Simulation summary

Ge2 S1 Sn2 Te3 (space group R3m) | PET-OMat-S (machine-learned potential) | C44 20.09 GPa | Voigt-Reuss-Hill Poisson ratio ν<sub>VRH</sub> 0.270 | longitudinal sound speed in the polycrystalline material 2.986 km/s | v<sub>t</sub> (polycrystal) 1.675 km/s | elastic Debye temperature θ<sub>D</sub> 180.8 K